Simulation summary

optPBE-vdW gives a Ti atom occupying a Sn lattice site in hafnium tin sulfide HfSnS4 (C2/m, no. 12) (site fraction 1/6) (remark: doubtful: it includes the strain energy of another functional's geometry) an energy of substitution of -3.00 eV. r²SCAN+SOC predicts that a Ti atom occupying a Zr lattice site in scandium hafnium zirconium nitride ScHfZr2N (P2/m, no. 10) (site fraction 1/12) (remark: doubtful: it includes the strain energy of another functional's geometry) has an energy of substitution of 0.28 eV. r²SCAN predicts that a Pt atom occupying a Pd lattice site in CaPd2NiGa4 intermetallic (R-3m, no. 166) (site fraction 1/8) has an energy of substitution of -0.31 eV. vdW-DF3-opt1 gives a Ta atom occupying a Zr lattice site in Sc4ZrRh5 intermetallic (P4/mmm, no. 123) (site fraction 1/4) (remark: doubtful: it includes the strain energy of another functional's geometry) an energy of substitution of 0.98 eV. HSE06 gives a Ge atom occupying a Bi lattice site in NaMnBi intermetallic (P4/nmm, no. 129) (site fraction 1/8) (remark: doubtful: it includes the strain energy of another functional's geometry) an energy of substitution of 1.47 eV. HSE06 predicts that a Sn atom occupying an Ir lattice site in A15 Nb3Ir (site fraction 1/8) has an energy of substitution of 1.90 eV. GGA-PBEsol gives a Mg atom occupying a Ga lattice site (site 1 of 2) in indium gallium aluminum arsenide In2Ga3AlAs6 (P2, no. 3) (site fraction 1/6) an energy of substitution of 0.30 eV. rMS-RPBEl predicts that a Pb atom occupying a vanadium lattice site (site 2 of 2) in vanadium titanium molybdenum sulfide V2TiMoS8 (Pmm2, no. 25) (site fraction 1/4) (remark: doubtful: it includes the strain energy of another functional's geometry) has an energy of substitution of 5.48 eV. GGA-PBEsol predicts that a Sr atom occupying a Sc lattice site in lanthanum scandium aluminum oxide La2ScAlO6 (P21/c, no. 14) (site fraction 1/4) has an energy of substitution of 6.28 eV. GGA-PBEsol predicts that Au substituting for Pd in MnFe5PtPd (Amm2) (1 in 4) (remark: doubtful: it relaxed to a cell whose proportions differ from the given one's by over 8%) has an energy of substitution of 0.33 eV. GGA-PBEsol gives Y substituting for Zr (site 1 of 2) in HfZr4Co5 (P4/mmm) (1 in 16) an energy of substitution of 0.48 eV. HSE06+D3(BJ) gives Pb substituting for Bi (site 2 of 3) in Bi3SbSe3Te3 (Cm) (1 in 9) (remark: doubtful: it includes the strain energy of another functional's geometry) an energy of substitution of 0.19 eV. LDA gives Te substituting for Se (site 2 of 5) in Ti2Sn3Se10 (P-1) (1 in 20) (remark: doubtful: it includes the strain energy of another functional's geometry) an energy of substitution of 0.46 eV. GGA-PBEsol gives a Sn atom occupying a Pt lattice site in Cu3Au-type Pt3In (site fraction 1/24) (remark: doubtful) an energy of substitution of -0.62 eV. MACE-MPA-0 (machine-learned potential) predicts that Zn substituting for Ge in CoNi5Ge2 (Pbam) (1 in 8) has an energy of substitution of 0.56 eV. rVV10 gives Ge substituting for O (2-fold site) in CuSiO3 (Pmma) (1 in 24) (remark: not the ground state) an energy of substitution of 6.45 eV.